First-principles data

Formula & Space group & Case & Functional & Remark & Result \\
\hline
HfZr2NbZn8 & Cm & neutral Zn vacancy (site 3 of 4), 36-atom cell & r²SCAN & - & density of states within about 0.4 eV of the Fermi energy 0.892 states/eV per atom \\
orthorhombic La3Rh2Ag2Ge4 & Immm & Pd(Ag) defect, 1 out of 6 & HSE & - & density of states within about 0.4 eV of the Fermi energy 0.441 states/eV per atom \\
tetragonal Sr2Cu3Ga4Ge & P-4m2 & - & HSE & - & density of states within about 0.4 eV of the Fermi energy 0.332 states/eV per atom \\
rock-salt CrN & Fm-3m & Hf(Cr) defect, Hf doping level: 12.5% & r²SCAN & not the ground state & density of states within about 0.4 eV of the Fermi energy 0.144 states/eV per atom; spin polarization near the Fermi level 6.85 %; total magnetic moment per cell 20.36 μ_B; maximum spin magnetic moment on a single atom 2.612 μ_B \\
rhombohedral PtAu5Sn6Sb6 & R3 & closely spaced impurity pair & HISS & - & density of states within about 0.4 eV of the Fermi energy 0.395 states/eV per atom \\
monoclinic Sc4Rh2CoPd & C2/m & - & GGA-PBEsol & - & density of states within about 0.4 eV of the Fermi energy 0.577 states/eV per atom \\
tetragonal Cr8N & P42/mnm & N(Cr)^0 defect (8-fold site), 36-atom supercell & SCAN+rVV10 & doubtful: the cells may be in different spin or electronic states, so their differences needn't come from the stated change & density of states within about 0.4 eV of the Fermi energy 0.401 states/eV per atom \\
trigonal ScTa11Nb20C16 & P3m1 & - & r2SCAN-L & - & density of states within about 0.4 eV of the Fermi energy 0.424 states/eV per atom \\
fcc Ag & - & Pb(Ag) defect, 1 out of 27 & LDA & doubtful & density of states within about 0.4 eV of the Fermi energy 0.286 states/eV per atom \\
trigonal IrPt4Ni7 & P-3m1 & - & r²SCAN & - & density of states within about 0.4 eV of the Fermi energy 0.960 states/eV per atom; spin polarization near the Fermi level -50.49 %; maximum spin magnetic moment on a single atom 0.945 μ_B \\
monoclinic La12Ag2AuZn6Al3 & C2/m & - & GGA-PBEsol & - & density of states within about 0.4 eV of the Fermi energy 0.903 states/eV per atom; mixing enthalpy with respect to C2/m La4AgZn2Al and C2/m La4AuZn2Al -0.815 meV per atom \\
tetragonal Hf5Al11 & P4mm & Va(Al)^0 defect (site 4 of 7), 32-atom supercell & rev-vdW-DF2 & - & density of states within about 0.4 eV of the Fermi energy 0.395 states/eV per atom \\
rock-salt InAs & Fm-3m & neutral In vacancy, 32-atom cell & r²SCAN & - & density of states within about 0.4 eV of the Fermi energy 0.533 states/eV per atom \\
tetragonal Pt4Ag5 & I4/mmm & - & r2SCAN+SOC & - & density of states within about 0.4 eV of the Fermi energy 0.604 states/eV per atom \\
rhombohedral Sn2Si6C7Ge & R3m & Ge(i)^0 defect, 48-atom supercell & GGA-PBEsol & - & density of states within about 0.4 eV of the Fermi energy 0.095 states/eV per atom \\
tetragonal TiCu3Zn4 & P4/mmm & - & HISS & - & density of states within about 0.4 eV of the Fermi energy 0.378 states/eV per atom \\